| crystal | system | functional | remark | transition level above valence band of amorphous In2O3 (+1/0) [eV] |
|---|---|---|---|---|
| V_O with added N near the a-HfO₂/a-In₂O₃ interface | depth in a-HfO₂ = 5.4 Å, relative to interface 1 | HISS | one site in one model; one charge is only metastable; includes a wider rearrangement of the stack; the same calculation in HSE06 missed its lab check | 3.00 |